| compound | symmetry | case | theory | remark | mean electronic relative permittivity | long-wavelength refractive index (mean over directions) |
|---|---|---|---|---|---|---|
| KTe | Pbam | -2.4% (001) biaxial strain, out-of-plane dimension fixed | DFT (r2SCAN) | doubtful | 6.678 | 2.584 |
| Cs3InP2 | Ibam | - | DFT (r2SCAN) | doubtful | 6.225 | 2.495 |
| ordered BaSe0.25Te0.75 | Cmmm | - | DFT (LDA) | - | 5.964 | 2.442 |
| LiScAlBiO6 | R3 | +3% uniaxial strain along [1-100], other dimensions held | DFT-PBEsol | doubtful | 5.365 | 2.316 |